Simulation summary

non-crystalline InGaZnO4 formed by cooling at 3 kelvin per picosecond, O atom (neighbours Ga at 1.86 Å (which has 4 O), Zn at 2.02 Å (4 O), Zn at 2.08 Å (4 O), Zn at 2.17 Å (4 O); 2.56 Å from the defect) at an O vacancy (charge +2; the missing O was bonded to 1 In and 2 Ga; nearest metals Ga at 2.4 Å, Zn at 2.7 Å, Ga at 2.7 Å, In at 2.8 Å and Zn at 2.8 Å), broadening = 1 eV, energy calibrated to expt. ZnO peak | LAK with a full core hole on r²SCAN geometries (remark: such values missed their lab check; a learned potential made the glass) | oxygen K-edge XAS onset (0.25 Mb cross-section threshold): 531.95 eV | O K-edge XAS intensity-weighted average energy (IWAE, 528–548 eV): 538.37 eV | 1st peak energy in O K-XANES (of 3 peaks): 534.0 eV | absorption peak position E_peak at the O K edge (peak 2 of 3): 543.6 eV | position of the 3rd of 3 oxygen K-edge X-ray absorption peaks: 547.1 eV